Crystal & Space group & Case & Method & Remark & Result \\
\hline
monoclinic HfO2 & P21/c & Sn on Hf's site next to Ta on Hf's site, net spin 1 μB at charge 0 and 0 μB at charge -1 & HISS & one charge is never the lowest (negative U); such barriers missed their lab check, and real ones can be far lower & ΔE_b for electron capture, q = 0 (classical, from potential energy curves along the configuration coordinate) 0.14 eV; Marcus electron-capture barrier, q = 0 0.08 eV \\
bixbyite In2O3 & Ia-3 & C on O's site, net spin 0 μB at charge +6 and 1 μB at charge +5 & HSE06 & it has rearranged away from the named sites; one charge is never the lowest (negative U); an unsure charge correction; the host also self-traps holes; such barriers missed their lab check, and real ones can be far lower & ΔE_b for hole capture, q = +5 (classical, from potential energy curves along the configuration coordinate) 0.16 eV \\
alpha-Al2O3 & - & N–vacancy defect pair (N_O–V_O), total spin moment of 1 μB in the 0 charge state and 0 μB in the -1 charge state & HISS & from an extrapolated curve; such barriers missed their lab check, and real ones can be far lower & ΔE_b for hole capture, q = -1 (classical, from potential energy curves along the configuration coordinate) 2.33 eV \\
4H-SiC & - & Mg–F defect pair (Mg_Si–F_i), Si(h) site, total magnetization 1 μ_B (q = -2) and 0 μ_B (q = -3) & r2SCAN & one charge is never the lowest (negative U); the pair isn't bound at some charges; the carrier changes its orbital on the way; such barriers missed their lab check, and real ones can be far lower & ΔE_b for electron capture, q = -2 (classical, from potential energy curves along the configuration coordinate) 0.01 eV; Marcus electron-capture barrier, q = -2 0.04 eV; Marcus barrier height for hole trapping at the defect with charge -3 0.69 eV \\
zinc-blende ZnSe & F-43m & vacancy of Zn, net spin 0 μB at charge 0 and 1 μB at charge -1, in a metastable form at charge -1 & HSE06 & one vibration describes it poorly; such barriers missed their lab check, and real ones can be far lower & ΔE_b for electron capture, q = 0 (classical, from potential energy curves along the configuration coordinate) 0.00 eV \\